DFT results

hybrid DFT (HSE06) gives a B–Ni defect pair (B_Si–Ni_i) in Si-I (charge 0, spin 1/2, about Cs symmetry, nucleus: Si with 4 Si at 2.36 to 2.44 Å and 1 Ni at 2.44 Å, 2.44 Å from the atom with the most spin, mean of 2 alike) (remark: the isotropic part lacks core polarization) a smallest-magnitude principal value of the ²⁹Si hyperfine tensor of -2.96 MHz, a median-magnitude eigenvalue of A(²⁹Si) of -5.29 MHz and a ²⁹Si HF tensor principal value Aii (largest in magnitude) of -14.2 MHz.